a single Bi adatom on bare NiSi(010), in the setting Pnma, whose b is the shortest axis was studied in r²SCAN+rVV10 (remark: the thin slab distorts; the surface is metastable, as it has a lower form), where its minimum adatom–Ni distance in the ground-state adsorption geometry equals 2.68 Å, its Δz from the clean surface's topmost atom, at the most stable binding site equals 1.66 Å, its net Bader charge at the lowest-energy adsorption site equals 0.24 e and its absolute Hirshfeld spin moment of the adatom at its most stable site equals 0.00 μB.